Computed values

GaSb (F-43m) at a substitutional Zn doping level of 5.5×10²⁰ cm⁻³ (Ga-site dopant fraction x = 3.12%), periodic array of neutral dopants, at the undoped r2SCAN+rVV10 lattice, no spin-orbit coupling | TASK on r2SCAN geometries (remark: not checked against measurements) | EF depth below EV (undoped host in the RBA, same hole density p) 0.272 eV | DOS(EF) of the pristine host under equivalent rigid-band hole doping 3.2e+21 per eV per cm³
GaSb (F-43m) at a substitutional Sn doping level of 5.5×10²⁰ cm⁻³ (Sb-site dopant fraction x = 3.12%), periodic array of neutral dopants, at the undoped r2SCAN+rVV10 lattice, no spin-orbit coupling | DFT (r2SCAN) (remark: not checked against measurements) | EF depth below EV (undoped host in the RBA, same hole density p) 0.254 eV | DOS(EF) of the pristine host under equivalent rigid-band hole doping 3.4e+21 per eV per cm³
CdTe (F-43m) with Li on 3.12% of the Cd sites (4.5×10²⁰ cm⁻³), periodic array of neutral dopants, at the undoped r2SCAN+rVV10 lattice, no spin-orbit coupling | DFT (r2SCAN) (remark: not checked against measurements) | Fermi level position below the valence band maximum 0.121 eV | conduction band minimum relative to the Fermi level 1.394 eV
Ca-doped InAs (F-43m, 6.25% of In sites substituted, 1.1×10²¹ cm⁻³), periodic array of neutral dopants, at the undoped r2SCAN+rVV10 lattice, no spin-orbit coupling | TASK on r2SCAN geometries (remark: not checked against measurements) | Fermi level position below the valence band maximum 0.231 eV | conduction band minimum relative to the Fermi level 1.154 eV